First-principles data

## a-InGaZnO4 (cooling rate 270 K/ps), O atom (bonded to 2 In and 1 Ga; 2.94 Å from the defect) at interstitial H (charge +1; as a hydroxyl; nearest metals Ga at 2.3 Å, Ga at 2.5 Å, In at 3.2 Å, Ga at 3.4 Å and In at 3.5 Å)
HSE06 on r2SCAN geometries results
remark: such values missed their lab check; a learned potential made the glass; includes a lasting rearrangement of the glass
nuclear quadrupole coupling constant C_Q of ¹⁷O: 5.00 MHz